Calculated properties

r2SCAN run on monoclinic Ta3VW (space group #12) finished: N_5d(EF) of Ta in states/(eV·Ta atom) = 0.62, N_3d(EF) of V in states/(eV·V atom) = 1.00, N_5d(EF) of W in states/(eV·W atom) = 0.49
r2SCAN run on tetragonal NbMn2Pt (space group #123) finished: N_4d(EF) of Nb in states/(eV·Nb atom) = 0.35, N_3d(EF) of Mn in states/(eV·Mn atom) = 0.24, N_5d(EF) of Pt in states/(eV·Pt atom) = 0.13
r2SCAN+rVV10 run on orthorhombic Sr2Pd3Bi4 (space group #69) finished: N_4d(EF) of Sr in states/(eV·Sr atom) = 0.39, N_4d(EF) of Pd in states/(eV·Pd atom) = 0.23, N_6s(EF) of Bi in states/(eV·Bi atom) = 0.029, N_6p(EF) of Bi in states/(eV·Bi atom) = 0.56
r2SCAN+rVV10 run on monoclinic CaY3Sb4 (space group #13) finished: N_3d(EF) of Ca in states/(eV·Ca atom) = 0.21, N_4d(EF) of Y in states/(eV·Y atom) = 0.18, N_5s(EF) of Sb in states/(eV·Sb atom) = 0.003, N_5p(EF) of Sb in states/(eV·Sb atom) = 0.47